{"formula": "CeIrZn2", "sg": "Cmcm, #63", "case": "(100)-oriented surface", "xc": "r2SCAN meta-GGA", "surface energy per unit area [J/m2]": 1.4}
{"formula": "TiMoN2", "sg": "Pmmn, #59", "case": "(111)-oriented surface", "xc": "r2SCAN meta-GGA", "surface energy per unit area [J/m2]": 2.2}
{"formula": "LaNi2In2", "sg": "I4/mmm, #139", "case": "(112)-oriented surface, spin-paired calculation", "xc": "r2SCAN+rVV10", "surface energy per unit area [J/m2]": 1.1}
{"formula": "Zr3InC2", "sg": "P6_3/mmc, #194", "case": "(0001)-oriented surface", "xc": "r2SCAN meta-GGA", "surface energy per unit area [J/m2]": 1.7}
{"formula": "Cs2HgIBr3", "sg": "P2_1/m, #11", "case": "(10-1)-oriented surface", "xc": "r2SCAN meta-GGA", "surface energy per unit area [J/m2]": 0.1}
{"formula": "Zn2PN3", "sg": "Cmc21", "case": "(100) surface", "xc": "r2SCAN+rVV10", "surface energy per unit area [J/m2]": 1.6}
{"formula": "Ta2NbRe", "sg": "Fm-3m, #225", "case": "(111)-oriented surface", "xc": "r2SCAN meta-GGA", "surface energy per unit area [J/m2]": 3.1}
{"formula": "La3BeAlS7", "sg": "P6_3, #173", "case": "(10-11)-oriented surface", "xc": "r2SCAN meta-GGA", "surface energy per unit area [J/m2]": 0.7}
{"formula": "Li4Pd3Ga", "sg": "R-3m, #166", "case": "(11-20)-oriented surface", "xc": "r2SCAN meta-GGA", "surface energy per unit area [J/m2]": 1.0}
{"formula": "Mg5Pd2", "sg": "P6_3/mmc, #194", "case": "(10-10)-oriented surface", "xc": "r2SCAN meta-GGA", "surface energy per unit area [J/m2]": 1.0}
{"formula": "Ba3AlO5", "sg": "I4/mcm, #140", "case": "(101)-oriented surface", "xc": "r2SCAN meta-GGA", "surface energy per unit area [J/m2]": 0.6}
{"formula": "Nb4GaB", "sg": "P4/mcc, #124", "case": "(001)-oriented surface", "xc": "r2SCAN meta-GGA", "surface energy per unit area [J/m2]": 2.6}
{"formula": "Mg6Cu2In", "sg": "Immm, #71", "case": "(111)-oriented surface", "xc": "DFT-LDA", "surface energy per unit area [J/m2]": 0.9}
{"formula": "chalcopyrite BeGeP2", "case": "(001)-oriented surface", "xc": "r2SCAN meta-GGA", "surface energy per unit area [J/m2]": 1.2}
{"formula": "Sc4PtGe3", "sg": "Pmm2, #25", "case": "(111)-oriented surface", "xc": "r2SCAN meta-GGA", "surface energy per unit area [J/m2]": 1.1}
{"formula": "FeIn3Al8Sb12", "sg": "P1, #1", "case": "(1-10)-oriented surface", "xc": "r2SCAN+rVV10", "surface energy per unit area [J/m2]": 0.8}
{"formula": "Cu4SnP10", "sg": "R3m, #160", "case": "(11-20)-oriented surface", "xc": "r2SCAN meta-GGA", "surface energy per unit area [J/m2]": 0.9}
{"formula": "SrAl4", "sg": "I4/mmm, #139", "case": "(110)-oriented surface", "xc": "r2SCAN+rVV10", "surface energy per unit area [J/m2]": 1.1}
{"formula": "K2CuCl5", "sg": "Pnma, #62", "case": "(110)-oriented surface", "xc": "r2SCAN+rVV10", "surface energy per unit area [J/m2]": 0.2}
{"formula": "Hf3Co8Ga", "sg": "R3m, #160", "case": "(10-11)-oriented surface", "xc": "r2SCAN meta-GGA", "surface energy per unit area [J/m2]": 2.3}
{"formula": "Ba15SrO4F24", "sg": "Cm", "case": "(22-1) surface", "xc": "r2SCAN meta-GGA", "surface energy per unit area [J/m2]": 0.5}
{"formula": "CaNd5In3", "sg": "P-62m, #189", "case": "(11-20)-oriented surface", "xc": "r2SCAN meta-GGA", "surface energy per unit area [J/m2]": 1.0}
{"formula": "In24Al7SbN32", "sg": "P1", "case": "(-111) surface", "xc": "r2SCAN meta-GGA", "surface energy per unit area [J/m2]": 1.4}
{"formula": "TiVIr2", "sg": "Cmcm, #63", "case": "(001)-oriented surface", "xc": "r2SCAN meta-GGA", "surface energy per unit area [J/m2]": 2.8}